Calculated properties

Task: estimate the PBE0-D3(BJ) result for gaseous Pb(NMe2)3.
Answer: minimum Pb-N distance from the central atom to a ligand 2.204 angstrom, upper end of the range of central Pb to ligand N distances 2.288 angstrom, partial charge on the central Pb from IAO population analysis 0.70 e and Q_Bader of the central Pb 1.08 e

Q: What does PBE0-D3(BJ) give for gaseous [Pb(NH2)2]2?
A: The minimum Pb-N distance from the central atom to a ligand is 2.174 angstrom, the upper end of the range of central Pb to ligand N distances is 2.347 angstrom, the partial charge on the central Pb from IAO population analysis is 0.72 e, the Q_Bader of the central Pb is 1.05 e and the interatomic distance between the two central atoms is 3.641 angstrom.